Formula & Space group & Case & Theory & Remark & Result & experiment \\
\hline
Pd10CoNi & I4/mmm & - & r2SCAN meta-GGA & - & mean atomic volume 14.4 Å^3/atom & - \\
P-AlCTi₃ & - & - & GAM & without LO-TO splitting & top zone-centre optical mode 660 1/cm & - \\
K2SnH6 & P-3m1 & - & r2SCAN meta-GGA & - & formation enthalpy -0.06 eV per atom & - \\
Be₆OS₅ & P31m & -0.8% biaxial strain parallel to (0001) & DFT (PBEsol) & - & E_strain 1.426 meV/atom; average in-plane stress (σxx + σyy)/2 (tensile > 0) -2.162 GPa & - \\
At₂KNaSe₆ & R3 & - & RS-DDH & - & calculated smallest direct gap 2.080 eV & - \\
beryllium silicon nitride & I-42d & - & r2SCAN meta-GGA & - & crystal density 3.132 g cm⁻³; nearest-neighbor distance averaged over all atoms 1.714 Å; a-axis length 6.952 Å; unit-cell parameter c 5.714 Å; mean separation ⟨d⟩ between silicon and its 2 closest neighbors 1.730 Å & BeSiN2 (wurtzite, P63mc): density 3.24 g/cm³ (calculated from lattice parameters, X-ray) \\
CoGaSn & F-43m & - & DFT-LDA & - & mean atomic volume 16.2 Å^3/atom & - \\
Ag₅Ni & Cmmm & -0.75% biaxial strain parallel to (001) & MACE-MPA-0 (machine-learned potential) & - & E_strain 0.482 meV/atom; average in-plane stress (σxx + σyy)/2 (tensile > 0) -0.627 GPa & - \\
As₅Ga₅InP & Pmm2 & - & r2SCAN meta-GGA & - & mean atomic volume 23.2 Å^3/atom & - \\
Au₂NbV & P4/mmm & +1.5% biaxial strain parallel to (110) & optPBE-vdW & - & mean atomic volume 17.0 Å^3/atom & - \\
AuIr₄Lu & F-43m & - & MACE-MPA-0 (machine-learned potential) & - & GH 57.73 GPa; E_VRH 158.5 GPa; elastic modulus C11 264.4 GPa; elastic modulus C12 179.1 GPa; elastic modulus C44 70.68 GPa; νH 0.373 & - \\
I₂K₄O & I4/mmm & - & r2SCAN0 & - & calculated E_gap 3.53 eV & - \\
B₂In₅Sb₇ & I-4m2 & - & SG4 & doubtful: it includes the strain energy of another functional's geometry & formation enthalpy 0.31 eV per atom & - \\
HfS₄Zr & P2/m & - & r2SCAN+rVV10 & - & mixing energy relative to HfS₂ and ZrS₂ in the R-3m structure 0.773 meV/atom & - \\
Al₂AuMg₄Pd₃ & C2 & - & EAM (force field) & doubtful: it relaxed to a cell whose proportions differ from the given one's by over 8% & ω_max(Γ) of the simulation cell 305.7 1/cm; mixing energy relative to Mg₂Pd₂Al and Mg₂Au₂Al in the Immm structure -1.920 meV/atom & - \\
HfS₄Sn & Pnc2 & - & Hartree-Fock+SOC & - & mean atomic volume 23.1 Å^3/atom & - \\
BeCd₄S₅ & I-4m2 & - & r2SCAN meta-GGA & - & lowest ω_opt(Γ) (< 0 if imaginary) 40.00 1/cm & - \\
Mo₂N₃V & Amm2 & - & SOGGA & - & density of electronic states g(E) within roughly 0.2 eV on either side of the Fermi level 0.484 states/eV per atom & - \\
CsO₂Tl & R-3m & - & DFT (PBEsol) & - & lowest ω_opt(Γ) (< 0 if imaginary) 51.72 1/cm & - \\
Al3GaO6 & Pc & +2% uniaxial strain along [010] & r2SCAN meta-GGA & - & lowest ω_opt(Γ) (< 0 if imaginary) 165.2 1/cm; mean high-frequency relative permittivity 3.448; n∞ (orientational average) 1.857 & - \\
Co2AlSi2 & P-3m1 & +0.75% biaxial strain in the (10-10) plane & DFT (PBEsol) & without LO-TO splitting & top zone-centre optical mode 423 1/cm & - \\
B27 titanium monosilicide & - & +1.6% (100) biaxial strain, out-of-plane dimension fixed & HSE06 hybrid DFT & without LO-TO splitting & top zone-centre optical mode 447 1/cm & - \\
NiCuAl2 & Fm-3m & - & rSCAN & - & density of electronic states g(E) within roughly 0.2 eV on either side of the Fermi level 0.218 states/eV per atom; avg. Fermi velocity vF 10.67 10⁵ m/s & - \\
Ge₃Si₅Ti₂W₂ & P4mm & - & vdW-DF3-opt1 & - & mean atomic volume 14.4 Å^3/atom & - \\